* surface decomposition of CH3CCHCCH2* to CH3CCHCCH* + H* on the Al termination of NiAl(100): rev-vdW-DF2 C-H distance in the transition state (breaking bond) 1.78 Å, magnitude of the transition state's imaginary frequency (rigid slab) 869 cm-1, net Bader charge on the adsorbate in the transition state -3.21 e, zero-point correction to the forward barrier -0.19 eV
* monoclinic As2Se3 (P2_1/c), W-for-As substitution, Wyckoff position 4e, coordinated by 3 Se at 2.43 Å on average: r²SCAN+rVV10 distance from the W atom to its nearest neighbour, Se (charge -3) 2.40 Å, displacement of the W atom from the lattice site (charge -3) 0.82 Å